Calculated properties

La$_{2}$CoSi [R3m, #160], (11$\bar{2}$0) facet, d$_{slab}$ = 8.1 Å | HSE06 (remark: doubtful: the gap is so narrow that the bands may be crossed or inverted) | theoretical direct band gap: 0.140 eV
ordered Mg$_{0.25}$Cd$_{0.5}$Hg$_{0.25}$Te, (11$\bar{2}$0) surface slab, thickness of about 9 Å, with substitution of the outermost Te by S | HSE06 | theoretical direct band gap: 1.744 eV
Rb$_{2}$CdSbH [P2$_{1}$/m, #11] | HSE06 | theoretical direct band gap: 2.088 eV
Pb$_{2}$CdS$_{3}$ [Imm2, #44], (100) facet, d$_{slab}$ = 4.2 Å | HSE06 | theoretical direct band gap: 2.624 eV